Computed values

## β-Si₃N₄(0001) (NH₂: 6.0 nm⁻², NH: 6.0 nm⁻²), band of the bend of NH bonded to two Si (the highest in wavenumber of 3 such; one mode per cell) at the reacting site after the step N-H* + B2H6 → N-B2H5* + H2, 1.5 nm² surface cell
rev-vdW-DF2 results
remark: not checked against measurements; the product may have lower forms
IIR per cell (E ⊥ surface): 12 km/mol